[r²SCAN] SH-decorated oxygen vacancy close to the a-SiO2/a-InGaZnO4 interface in model 2, in the amorphous InGaZnO4, 1.2 Å away from interface 1 (remark: one site in one model; the defect moves or rebonds away from this site; a nearby site is lower; a lower structure may be missing; the passivant doesn't stay bonded at the defect; includes a wider rearrangement of the stack; not checked against measurements): energy cost of removing the bound SH as a free radical when εF lies at the valence band maximum (VBM) of amorphous InGaZnO4 = 2.78 eV, BE vs. free SH radical (mid-gap EF in a-InGaZnO4, positive = bound) = 3.54 eV, E_bind relative to a free SH radical (Fermi energy at the CBM of amorphous InGaZnO4, positive for exothermic binding) = 4.29 eV